DFT results

Within r2SCAN, AgCa2N [R-3m, no. 166] is found to have a volume of 20.7 Å³ per atom.

IrMo3Zn [Cmmm, no. 65] was studied in r2SCAN, where its volume equals 14.9 Å³ per atom.

MgZn2O3 [P31m] was studied in HSE06, where its volume equals 11.9 Å³ per atom.

Within r²SCAN+rVV10, Fe2Ru8Si3Sn2Ti5 [R-3m, no. 166] is found to have a volume of 13.6 Å³ per atom.

AlMn8N16Si7 [P-4, no. 81] was studied in r2SCAN, where its volume equals 10.6 Å³ per atom.

CsSb3Th2 [P-3m1, no. 164] was studied in r2SCAN, where its volume equals 39.4 Å³ per atom.

Within r2SCAN, La2Ru2Tm3 [I4/mmm, no. 139] is found to have a volume of 25.5 Å³ per atom.

Within r²SCAN+U, Sr3Fe2O6 [Cc] is found to have a volume of 14.7 Å³ per atom.

Ag3O4Si [R3c, no. 161] was studied in r2SCAN, where its volume equals 13.1 Å³ per atom.

Within r2SCAN, Zr3Ta6C7 [P-31m] is found to have a volume of 12.9 Å³ per atom.

Within r2SCAN, CoSi2ThW [Cccm, no. 66] is found to have a volume of 17.2 Å³ per atom.

MoTeSe [P-3m1] was studied in r²SCAN+D4, where its volume equals 23.2 Å³ per atom.

Within r2SCAN, La2NaSc3 [P-3m1, no. 164] is found to have a volume of 30.5 Å³ per atom.

Within r2SCAN, HfO3Tl2 [Pnma, no. 62] is found to have a volume of 21.8 Å³ per atom.

Within r²SCANh, Cs3LiCu2Te2S [Cmcm] is found to have a volume of 40.6 Å³ per atom.

MgO16Si2Ti3V2 [P-4, no. 81] was studied in r2SCAN, where its volume equals 21.7 Å³ per atom.